ThSeS in P4/nmm, tetragonal was studied in r2SCAN+rVV10, where its atomic volume equals 24 Å³/atom.
RuCdSn4 in I4/mcm was studied in r²SCAN, where its atomic volume equals 22 Å³/atom.